With DD-r²SCAN, we obtain for the Au_{Si}–Sn_{Si} complex in diamond cubic silicon (net spin 2 μB at charge +1 and 1 μB at charge 0) (remark: the spin is unsure; such values missed their lab check) a ΔE_rel at q = +1, initial geometry q = 0 of 0.14 eV, a HR factor, q = +1, starting at the q = 0 geometry of 8.9, an accepting-mode phonon energy ħΩ for charge state +1, along the +1/0 configuration coordinate of 16 meV, a ΔE_rel at q = 0, initial geometry q = +1 of 0.13 eV, a HR factor, q = 0, starting at the q = +1 geometry of 8.4 and an accepting-mode phonon energy ħΩ for charge state 0, along the +1/0 configuration coordinate of 15 meV.
Calculations on the Cu_{i} defect in α-aluminum oxide (space group R-3c, rhombohedral) (net spin 2 μB at charge +3 and 1 μB at charge +2) with r²SCAN (remark: such values missed their lab check) yield a ΔE_rel at q = +3, initial geometry q = +2 of 1.04 eV, a HR factor, q = +3, starting at the q = +2 geometry of 14, an accepting-mode phonon energy ħΩ for charge state +3, along the +3/+2 configuration coordinate of 64 meV, a ΔE_rel at q = +2, initial geometry q = +3 of 1.19 eV, a HR factor, q = +2, starting at the q = +3 geometry of 16 and an accepting-mode phonon energy ħΩ for charge state +2, along the +3/+2 configuration coordinate of 67 meV.
With HISS, we obtain for the C_{Si}–V_{Si} complex in 4H-silicon carbide (on the hexagonal site of Si and the quasi-cubic site of Si, net spin 0 μB at charge 0 and 1 μB at charge -1, in a metastable form at charge -1) (remark: the spin is unsure; may be a broken-symmetry spin state; such values missed their lab check) a ΔE_rel at q = 0, initial geometry q = -1 of 0.44 eV, a HR factor, q = 0, starting at the q = -1 geometry of 6.8, an accepting-mode phonon energy ħΩ for charge state 0, along the 0/-1 configuration coordinate of 59 meV, a ΔE_rel at q = -1, initial geometry q = 0 of 0.40 eV, a HR factor, q = -1, starting at the q = 0 geometry of 6.1 and an accepting-mode phonon energy ħΩ for charge state -1, along the 0/-1 configuration coordinate of 57 meV.
Calculations on the F_{O}–S_{O} complex in α-quartz silicon dioxide (space group P3_221, trigonal) (net spin 1 μB at charge 0 and 0 μB at charge -1, in a metastable form at charge -1) with r²SCAN (remark: one charge is never the lowest (negative U); such values missed their lab check) yield a ΔE_rel at q = 0, initial geometry q = -1 of 2.64 eV and a ΔE_rel at q = -1, initial geometry q = 0 of 1.66 eV.